Calculated properties

Within r2SCAN, the (10-10) surface of CaY2Cu6 in P6/mmm (12.5 Å film) (remark: doubtful) is found to have a DOS within ~0.2 eV of EF of 0.592 states/eV per atom.

Within r²SCAN+rVV10, the neutral Na vacancy (VNa) (9-fold site) in As2CdNa4 in R-3m (28 atoms per supercell, pure elements as reference) (remark: doubtful: it includes the strain energy of another functional's geometry) is found to have a formation enthalpy of 1.93 eV.